Calculated properties

Al2NP (space group R3m), -0.5% uniaxial strain along [1-100] / HSE06 / calculated minimum vertical band gap: 0.257 eV
CdGa2Pb2 (space group No. 65) / LDA / mean density of states in a window of roughly ±0.2 eV centred on EF: 0.489 states/eV per atom